Simulation summary

Within r2SCAN+rVV10, a neutral hydrogen vacancy in CuZrF₆·4H₂O (space group P2₁/c) (4e site (0.24, 0.71, 0.48), under H-rich conditions) is found to have an E_f of 2.6 eV.
Within DFT (r2SCAN), a neutral scandium vacancy in Pt₃Sc₂Si₂ (space group Pbam) (in the scandium-rich limit) is found to have an E_f of 3.8 eV.
Within DFT (r2SCAN), a neutral germanium vacancy in SnMg₂GeN₄ (space group Pmn2₁) (in the germanium-rich limit) is found to have an E_f of 6.5 eV.
A neutral copper vacancy in Cu₂SmLiP₂ (space group P3̄m1) (in the copper-rich limit) was studied in DFT (r2SCAN), where its E_f equals 0.2 eV.
Within r2SCAN+rVV10, a neutral yttrium vacancy in rock-salt yttrium bismuthide (space group Fm3̄m) (in the yttrium-rich limit) is found to have an E_f of 4.3 eV.
Within DFT (r2SCAN), a neutral gallium vacancy in Ga₄As₃P (space group P4̄3m) (in the gallium-rich limit) is found to have an E_f of 3.9 eV.
Within DFT (r2SCAN), a neutral titanium vacancy in VTi₇N₈ (space group Fm3̄m) (4a site (0, 0, 0), Ti-rich conditions) is found to have an E_f of 2.8 eV.
A neutral boron vacancy in B₂S₂O₉ (space group C2) (in the boron-rich limit) was studied in r2SCAN+rVV10, where its E_f equals 10.0 eV.
A neutral Si vacancy in Ni3AuSi6 (space group R-3m) (site 6c at 0 0 0.21, Si-rich) was studied in DFT (r2SCAN), where its E_f equals 1.1 eV.
A neutral Ni vacancy in Zr4Ni2H9 (space group P-1) (site 2i at 0.15 0.85 0.65, Ni-rich) was studied in DFT (r2SCAN), where its E_f equals 1.5 eV.
Within DFT (r2SCAN), a neutral Bi vacancy in Bi2RuO6 (space group C2/m) (site 4i at 0.18 0 0.61, Bi-rich) is found to have an E_f of 4.9 eV.
Within DFT (r2SCAN), a neutral germanium vacancy in RhYGe₂ (space group Immm) (4i, frac. coords. 0 0 0.42, μ_Ge at the Ge-rich limit) is found to have an E_f of 2.2 eV.
A neutral nitrogen vacancy in Mg₂SrN₂ (space group P3̄m1) (in the nitrogen-rich limit) was studied in DFT (r2SCAN), where its E_f equals 4.2 eV.
Within DFT (r2SCAN), a neutral antimony vacancy in skutterudite Os₄NdSb₁₂ (in the antimony-rich limit) is found to have an E_f of 2.7 eV.
A neutral silicon vacancy in pyroxmangite (manganese metasilicate) (space group P1̄) (2i, frac. coords. 0.24 0.29 0.93, μ_Si at the Si-rich limit) was studied in r2SCAN+U (remark: ends as Mn on Si's site beside a vacancy of Mn), where its E_f equals 8.4 eV.
A neutral iron vacancy in iron monoboride (FeB) (space group Cmcm) (in the iron-rich limit) was studied in DFT (r2SCAN), where its E_f equals 1.8 eV.
A neutral platinum vacancy in Sn₂In₃PtY₃ (space group P6̄2m) (in the platinum-rich limit) was studied in DFT (r2SCAN), where its E_f equals 1.8 eV.
Within DFT (r2SCAN), a neutral iridium vacancy in B19 IrW (space group Pmma) (in the iridium-rich limit) is found to have an E_f of 3.9 eV.
A neutral silicon vacancy in orthorhombic beryllium silicon nitride (in the silicon-rich limit) was studied in DFT (r2SCAN), where its E_f equals 10.7 eV.
Within DFT (r2SCAN), a neutral oxygen vacancy in CaC2-type barium peroxide (in the oxygen-rich limit) is found to have an E_f of 0.8 eV.
Within DFT (r2SCAN), a neutral oxygen vacancy in Lu₂Ba₃O₆ (space group I4/mmm) (4e site (0, 0, 0.3), under O-rich conditions) is found to have an E_f of 6.0 eV.
A neutral barium vacancy in yavapaiite-type BaGeP₂O₈ (in the barium-rich limit) was studied in DFT (r2SCAN), where its E_f equals 12.2 eV.
A neutral oxygen vacancy in La438 (La₄Ni₃O₈) (space group I4/mmm) (Wyckoff position 4d at (0, 0.5, 0.25), in the O-rich limit) was studied in r2SCAN+U, where its E_f equals 4.7 eV.
A neutral oxygen vacancy in sodium hydroxide (NaOH) (space group P2₁/m) (in the oxygen-rich limit) was studied in r2SCAN+rVV10 (remark: Another defect let the crystal relax to a form that is 4 meV per atom lower, so the crystal is unstable at 0 K, and these numbers are for the undistorted form), where its E_f equals 3.8 eV.